an O vacancy near the interface of amorphous Al2O3 on amorphous In3GaZn2O8 (3.3 Å into the amorphous Al2O3 from interface 1, at a site bonded to 4 Al, Fermi level at the VBM of amorphous In3GaZn2O8, against O2 molecules) was studied in HSE (remark: one site in one model; not converged with the cell's size; a lower structure may be missing; not checked against measurements), where its ΔE_f, charge state +2 equals -0.81 eV.